Calculated properties

compound & symmetry & case & functional & remark & ionization energy [eV] \\
\hline
magnesium bismuthide & - & (0001)-oriented film, ~14 Å thick, outermost Bi replaced by As & HSE & - & 5.74 \\
Nb2O2F3 & C2/c & (001) surface, 10.7 Å film & SOGGA & - & 4.25 \\
SnInBr$_{3}$(11$\bar{2}$0) slab & R3c, no. 161 & t$_{film}$ = 8.0 Å & GGA-PBEsol & - & 5.73 \\
HgTi$_{2}$Br$_{4}$(010) slab & C2/m, no. 12 & t$_{film}$ = 5.2 Å & HSE & - & 4.53 \\
PbBaCl$_{4}$(101) slab & P4/mmm, no. 123 & t$_{film}$ = 16.3 Å & r²SCAN & - & 7.26 \\
Hg$_{3}$STe$_{2}$(100) slab & Imm2, no. 44 & t$_{film}$ = 11.2 Å & GGA-PBEsol & - & 5.04 \\
MnAgO$_{2}$(100) slab & C2/m, no. 12 & t$_{film}$ = 10.7 Å & r2SCAN+rVV10 & not the ground state & 5.00 \\
Zn$_{2}$MgO$_{3}$(110) slab & C222$_{1}$, no. 20 & t$_{film}$ = 8.6 Å & SOGGA & - & 5.98 \\
magnesium metavanadate(001) slab & C2/c, no. 15 & t$_{film}$ = 8.1 Å & HSE & - & 9.36 \\
sanguite (potassium copper trichloride) & - & (010) slab, t$_{film}$ = 13.7 Å & GGA-PBEsol & not the ground state & 5.42 \\
TeSe$_{2}$ & - & 2D slab & HSE & - & 5.69 \\
Al$_{2}$SiTe(110) slab & I$\bar{4}$2d, no. 122 & t$_{film}$ = 14.7 Å & HSE & - & 5.33 \\
thortveitite-type calcium pyroarsenate(110) slab & - & t$_{film}$ = 16.6 Å & HISS & doubtful: the cells may differ in a second way, such as a distortion that only some of them made, so their differences needn't come from the stated change & 8.53 \\
Sb6S2Te7 & C2/m & (100) surface, 8.3 Å film & r²SCAN & - & 4.93 \\
BaLi$_{2}$SiTe$_{4}$(100) slab & I$\bar{4}$2m, no. 121 & t$_{film}$ = 7.5 Å & HSE & - & 6.13 \\
Pt$_{2}$ZrS$_{2}$Se$_{4}$ & Cm, no. 8 & 2D slab, 4L & optB88-vdW & doubtful & 5.75 \\
SnPtO4 & - & sheet & r²SCAN & - & 7.69 \\
ZrTeS$_{4}$ & - & neutral Zr-on-Te antisite defect in a sheet, 36 atoms/cell & r2SCAN+D3(BJ) & - & 6.38 \\
La2YCu3O6 & C2/m & (110) surface, 7.2 Å film & GGA-PBEsol & - & 4.02 \\
zincblende lithium chloride(110) slab & - & t$_{film}$ = 7.7 Å & HSE & - & 8.55 \\
Ge$_{2}$Bi$_{2}$S$_{5}$ & P$\bar{3}$m1, no. 164 & 2D slab, layer count 1 & LDA & - & 6.00 \\
RhAsS(110) slab & P2$_{1}$3, no. 198 & t$_{film}$ = 8.1 Å & r²SCAN & - & 4.53 \\
ZrCu$_{2}$Tl$_{2}$S$_{4}$(010) slab & C2/m, no. 12 & t$_{film}$ = 3.7 Å & GGA-PBEsol & - & 5.23 \\
La3AuS6 & P-1 & (110) surface, 10.7 Å film & GGA-PBEsol & doubtful: the cells may differ in a second way, such as a distortion that only some of them made, so their differences needn't come from the stated change & 5.42 \\
ScInMnSe3 & Cmcm & (110) surface, 3.7 Å film & HSE & not the ground state & 4.88 \\
Cu$_{2}$Ca$_{2}$PAs(11$\bar{2}$0) slab & P$\bar{6}$m2, no. 187 & t$_{film}$ = 6.1 Å & N12-SX & - & 4.33 \\
lead dioxide & - & (110)-oriented film, ~9 Å thick, outermost O replaced by Se & r²SCAN & - & 6.59 \\
InGeGaTe$_{3}$(11$\bar{2}$0) slab & P3m1, no. 156 & t$_{film}$ = 6.3 Å & HSE & doubtful: this k-mesh is coarse for a metal & 4.52 \\
InCa$_{4}$Sb(101) slab & P4/mmm, no. 123 & t$_{film}$ = 17.2 Å & HSE & doubtful: this k-mesh is coarse for a metal & 2.53 \\
ThK$_{4}$O$_{4}$(010) slab & C2/m, no. 12 & t$_{film}$ = 7.5 Å & HSEsol+SOC & - & 3.42 \\
strontium dithionate & - & substitutional Cl on the S site in a sheet, with 25% chlorine & HLE16 & doubtful & 8.83 \\
TiSnPtS6 & R3 & sheet, 3 layers & rVV10 & doubtful & 6.28 \\